crystal & space group & system & functional & volume [Å³ per atom] \\
\hline
Al$_2$B$_3$N$_5$ & I$\bar{4}$m2, #119 & at a pressure of 2.5 GPa & rMS-RPBEl & 7.6 \\
Ta$_3$Ti$_3$C$_4$Si$_2$ & P3m1, #156 & - & DFT-r2SCAN & 12.4 \\